Computed values

According to r2SCAN, S substituting for O (next to 3 Fe and 1 Zn) in Zn2VFe3O8 (R-3m) (1 in 16) (remark: doubtful: the run may have ended in a false, metastable or unconverged electronic or spin state) has a density of states within about 0.4 eV of the Fermi level of 0.443 states/eV per atom, a spin polarisation near the Fermi level of -17.83 %, a net spin moment of the cell of 30.22 μB and a largest spin moment on one atom of 3.975 μB.
At the PBEsol level, Si27PC4 (P1) (pair arrangement: intermediate) shows a density of states within about 0.4 eV of the Fermi level of 0.143 states/eV per atom and an interaction energy of the pair (negative for attraction) of 0.285 eV.
At the MS1 level, Sr2CuNi3Sb4 (C222) shows a density of states within about 0.4 eV of the Fermi level of 0.469 states/eV per atom.
According to vdW-DF3-opt1, La4PS3 (I4/mmm) has a density of states within about 0.4 eV of the Fermi level of 0.458 states/eV per atom.